Simulation summary

Within r²SCAN+rVV10 on r²SCAN geometries, brittle cleavage along a (111) sheet of Rh solutes occupying Ir lattice sites in cubic Ir (space group Fm-3m) (Rh coverage 3.91 atoms nm⁻² or 1 per 4 primitive 1×1 cells, no net cell charge, cleavage through a 2.22 Å interlayer gap) (remark: the same calculation in r2SCAN missed its lab check) is found to have a change in the relaxed work of separation per Rh atom (its segregation energy from the crystal to the new surface, negative if it embrittles) of -0.05 eV and a relative change in the relaxed work of separation (from the pure crystal's) of -0.5 %.